Simulation summary

Crystal  Symmetry  Case  Functional  Result
AcCuSO₆  P312  -  DFT-HSE06  total magnetic moment per atom 0.22 Bohr magnetons per atom
Sr₃Ti₂ZrO₉  P3̄m1  +2.4% biaxial strain in (0001), no Poisson relaxation  evGW@r2SCAN  computed energy gap 4.54 eV